DFT results

According to DD-RSH-CAM, P on In's site in InAlP2 (P-4m2) has a (2-/1-) level relative to the valence band maximum of 2.26 eV and a (2-/1-) level's depth below the conduction band minimum of 0.12 eV.
At the r2SCAN with HSE06 band edges level, H in an interstitial position in Ag2Zr(SeO3)2F2 (Cmce, No. 64) shows a (1-/1+) level relative to the valence band maximum of 2.72 eV and a (1-/1+) level's depth below the conduction band minimum of 1.03 eV.